First-principles data

According to LDA, PtPdNi3 (space group C2/m) has a DOS within ~0.4 eV of EF of 1.604 states/eV per atom, a spin polarisation near the Fermi level of -48.77 % and a largest on-site spin moment of 0.728 Bohr magnetons.
According to r2SCAN, a neutral La vacancy defect in La3MnGaS7 (space group P6_3) (24-atom supercell) (remark: not the ground state) has an average displacement of first-nearest-neighbor atoms away from the defect site of 0.045 Å and a maximum displacement of a host atom from its unrelaxed position of 0.307 Å.
At the r2SCAN level, Ti substituting for Nb (site 3 of 5) in TaNb12Sb3 (space group Pmmm) (4.17% Ti) shows a cell parameter a of 5.278 Å, a unit cell dimension b of 5.285 Å, a c of 10.55 Å, an average distance from the dopant site to its 14 nearest neighbors of 3.055 Å and a change in average atomic volume of -0.164 %.
At the HISS level, LaBS3 (100) (space group P2_1/m) (d_slab = 20.1 Å) shows an E_vac − E_VBM of 6.50 eV.
At the r2SCAN level, Co substituting for Cu in BaCu2Ga5 (space group Immm) (1 in 8) shows a substitution energy E_sub of -0.07 eV.
According to HISS+SOC, Ta2VMo3 (101) (space group P4/mmm) (d_slab = 9.0 Å) (remark: doubtful: it includes the strain energy of another functional's geometry) has a specific surface energy of 3.42 J m⁻².
At the r2SCAN level, a neutral Ca antisite on the Pt site (next to 6 Ca and 3 Ge) in CaPtGe (space group P31m) (27-atom supercell) shows an average displacement of first-nearest-neighbor atoms away from the defect site of 0.239 Å and a maximum displacement of a host atom from its unrelaxed position of 0.453 Å.
At the HSE06 level, a (110)-oriented film of MnFe2PdNi2 (ca. 7 Å thick, in the ordered crystal's own setting, outermost Mn sites occupied by Pt) shows a DOS within ~0.2 eV of EF of 0.291 states/eV per atom, a spin polarisation near the Fermi level of -36.04 % and a largest on-site spin moment of 3.968 Bohr magnetons.